Crystal; Space group; Functional; Remark; Result
NaNiSO4F; C2/c; r2SCAN+U; -; "frequency of the highest phonon mode 1191 cm-1; maximum ω_LO(Γ) 1191 cm-1; centroid of the phonon DOS 434 cm-1; Debye temperature from the first moment of the phonon density of states 832 K; largest frequency gap in the phonon band structure 344 cm-1; vibrational zero-point energy 80.7 meV per atom"
sulvanite-type NbCu3Te4; -; r2SCAN+rVV10; -; "frequency of the highest phonon mode 269 cm-1; maximum ω_LO(Γ) 266 cm-1; centroid of the phonon DOS 139 cm-1; Debye temperature from the first moment of the phonon density of states 266 K; largest frequency gap in the phonon band structure 70 cm-1; vibrational zero-point energy 25.8 meV per atom"
K2GeSe3; P-1; r2SCAN+rVV10; -; "frequency of the highest phonon mode 334 cm-1; maximum ω_LO(Γ) 334 cm-1; centroid of the phonon DOS 129 cm-1; Debye temperature from the first moment of the phonon density of states 247 K; largest frequency gap in the phonon band structure 34 cm-1; vibrational zero-point energy 24.0 meV per atom"
AuSrF6; P-1; DFT-r2SCAN; -; "frequency of the highest phonon mode 629 cm-1; maximum ω_LO(Γ) 628 cm-1; centroid of the phonon DOS 253 cm-1; Debye temperature from the first moment of the phonon density of states 486 K; largest frequency gap in the phonon band structure 60 cm-1; vibrational zero-point energy 47.1 meV per atom"
CoBiTeO6; P-31c; r2SCAN+U; -; "frequency of the highest phonon mode 724 cm-1; centroid of the phonon DOS 386 cm-1; Debye temperature from the first moment of the phonon density of states 740 K; largest frequency gap in the phonon band structure 96 cm-1; vibrational zero-point energy 71.8 meV per atom; mass-specific isochoric heat capacity at 298 K 0.335 J/(g K)"
LaY3Se6; P21/m; r2SCAN+rVV10; -; "frequency of the highest phonon mode 255 cm-1; maximum ω_LO(Γ) 255 cm-1; centroid of the phonon DOS 136 cm-1; Debye temperature from the first moment of the phonon density of states 261 K; largest frequency gap in the phonon band structure 0 cm-1; vibrational zero-point energy 25.3 meV per atom"
SnTe; R3m; r2SCAN+rVV10; may be too low, without LO-TO splitting; frequency of the highest phonon mode 133 cm-1
CaHBr; P4/nmm; r2SCAN+rVV10; -; "frequency of the highest phonon mode 1136 cm-1; maximum ω_LO(Γ) 1136 cm-1; centroid of the phonon DOS 410 cm-1; Debye temperature from the first moment of the phonon density of states 786 K; largest frequency gap in the phonon band structure 557 cm-1; vibrational zero-point energy 76.2 meV per atom"
CuBC4N4; P-43m; DFT-r2SCAN; -; "frequency of the highest phonon mode 2315 cm-1; centroid of the phonon DOS 620 cm-1; Debye temperature from the first moment of the phonon density of states 1189 K; largest frequency gap in the phonon band structure 1318 cm-1; vibrational zero-point energy 115.3 meV per atom; mass-specific isochoric heat capacity at 298 K 0.920 J/(g K)"
TiCr2In2S6; C2/m; DFT-r2SCAN; "has imaginary modes; may be too low, without LO-TO splitting"; frequency of the highest phonon mode 367 cm-1
Cu2ZrP2; P-3m1; DFT-r2SCAN; -; "frequency of the highest phonon mode 386 cm-1; centroid of the phonon DOS 213 cm-1; Debye temperature from the first moment of the phonon density of states 408 K; largest frequency gap in the phonon band structure 89 cm-1; vibrational zero-point energy 39.6 meV per atom; mass-specific isochoric heat capacity at 298 K 0.402 J/(g K)"
PdZn2O4; Imma; DFT-r2SCAN; may be too low, without LO-TO splitting; frequency of the highest phonon mode 655 cm-1
V9S8; P1; DFT-r2SCAN; may be too low, without LO-TO splitting; frequency of the highest phonon mode 401 cm-1
PrCuIn; P-62m; DFT-r2SCAN; -; "frequency of the highest phonon mode 178 cm-1; centroid of the phonon DOS 106 cm-1; Debye temperature from the first moment of the phonon density of states 204 K; largest frequency gap in the phonon band structure 13 cm-1; vibrational zero-point energy 19.7 meV per atom; mass-specific isochoric heat capacity at 298 K 0.229 J/(g K)"
Cu(AsF6)2; P-1; r2SCAN+rVV10; -; "frequency of the highest phonon mode 789 cm-1; maximum ω_LO(Γ) 789 cm-1; centroid of the phonon DOS 347 cm-1; Debye temperature from the first moment of the phonon density of states 665 K; largest frequency gap in the phonon band structure 72 cm-1; vibrational zero-point energy 64.4 meV per atom"
MnGeB2O6; R-3; r2SCAN+U; -; "frequency of the highest phonon mode 1400 cm-1; maximum ω_LO(Γ) 1400 cm-1; centroid of the phonon DOS 555 cm-1; Debye temperature from the first moment of the phonon density of states 1065 K; largest frequency gap in the phonon band structure 264 cm-1; vibrational zero-point energy 103.2 meV per atom"